First-principles data

BaRu2BP (space group I4mm) | TM | DOS within ~0.2 eV of E_F 0.240 states/eV per atom
In2AsSb(100) surface (space group P4/nmm, #129), film thickness 5.7 Å | PBEsol (remark: doubtful) | DOS within ~0.2 eV of E_F 0.463 states/eV per atom
RbO2F2(010) surface (space group C2/m, #12), film thickness 4.4 Å | r2SCAN | DOS within ~0.2 eV of E_F 0.976 states/eV per atom
CaFeIrP2(100) surface (space group I-4m2, #119), film thickness 7.8 Å | LDA | DOS within ~0.2 eV of E_F 0.671 states/eV per atom
CeCoSb2(101) surface (space group P4/nmm, #129), film thickness 7.8 Å | PBEsol | DOS within ~0.2 eV of E_F 1.559 states/eV per atom | spin polarisation of the electronic states near the Fermi level 24.59 % | largest local magnetic moment (spin contribution) 0.819 μB
BaMgAu2, film, in (11-20) orientation,, ~14 Å thick, indexed on the ordered crystal's axes, outermost Au replaced by Ag | LDA | DOS within ~0.2 eV of E_F 0.531 states/eV per atom
DyAgPb (space group P63mc), (11-20) surface, 4.8 Å film | PBEsol | DOS within ~0.2 eV of E_F 3.001 states/eV per atom | spin polarisation of the electronic states near the Fermi level -78.64 % | largest local magnetic moment (spin contribution) 4.609 μB
Y2InSn2(100) surface (space group P4/mbm, #127), film thickness 11.6 Å | HSE06 (remark: doubtful) | DOS within ~0.2 eV of E_F 0.354 states/eV per atom
IrPdCuGa (space group F-43m), (110) surface, 6.3 Å film | r2SCAN | DOS within ~0.2 eV of E_F 0.754 states/eV per atom
Ba2LuWO6(110) surface (space group Fm-3m, #225), film thickness 11.7 Å | r2SCAN | DOS within ~0.2 eV of E_F 0.402 states/eV per atom
WPd8(100) surface (space group I4/mmm, #139), film thickness 8.2 Å | PBEsol | DOS within ~0.2 eV of E_F 1.100 states/eV per atom
MgSc3Ni2 (space group P4/mmm, #123) | r2SCAN+rVV10 | DOS within ~0.2 eV of E_F 0.667 states/eV per atom
V2FeGa(110) surface (space group Ama2, #40), film thickness 9.3 Å | PBEsol | DOS within ~0.2 eV of E_F 1.014 states/eV per atom
AgInBi(100) surface (space group Immm, #71), film thickness 8.3 Å | r2SCAN+D4 (remark: doubtful) | DOS within ~0.2 eV of E_F 0.408 states/eV per atom
MgSc3Ir2 (space group P4/mmm, #123) | r2SCAN | DOS within ~0.2 eV of E_F 0.375 states/eV per atom
ScRhCoIn (space group F-43m, #216) | r2SCAN | DOS within ~0.2 eV of E_F 0.265 states/eV per atom | average Fermi velocity 3.671 10⁵ m/s
Sr2Pd4P3 (space group I-4m2, #119) | HSE06 | DOS within ~0.2 eV of E_F 0.305 states/eV per atom
Ba2PdCuP2(11-20) surface (space group P-6m2, #187), film thickness 6.2 Å | HSE06 | DOS within ~0.2 eV of E_F 0.185 states/eV per atom
Ca5Mg4Y (space group P4/mmm), (110) surface, 8.2 Å film | PBEsol (remark: doubtful) | DOS within ~0.2 eV of E_F 1.129 states/eV per atom
IrCu(100) surface (space group C2/m, #12), film thickness 10.7 Å | HSE03 | DOS within ~0.2 eV of E_F 0.924 states/eV per atom
MgHfZrPd (space group P4mm, #99) | HISS | DOS within ~0.2 eV of E_F 0.410 states/eV per atom | average Fermi velocity 6.200 10⁵ m/s
Hf4AuZnC2 (space group P-6m2, #187) | PBEsol | DOS within ~0.2 eV of E_F 0.605 states/eV per atom | G_VRH 76.45 GPa | Young's modulus (Voigt–Reuss–Hill average) 195.8 GPa | single-crystal elastic constant C11 278.6 GPa | single-crystal elastic constant C12 96.95 GPa | single-crystal elastic constant C13 84.98 GPa
WRh3Al2(101) surface (space group P4/mmm, #123), film thickness 11.0 Å | r2SCAN | DOS within ~0.2 eV of E_F 0.435 states/eV per atom
BaRu2O6(100) surface (space group Pbam, #55), film thickness 6.0 Å | SCAN+rVV10 | DOS within ~0.2 eV of E_F 0.497 states/eV per atom